First-principles data

AmOBr, sheet, +1.5% biaxial strain in its plane by PBEsol (remark: doubtful) => work function 5.36 eV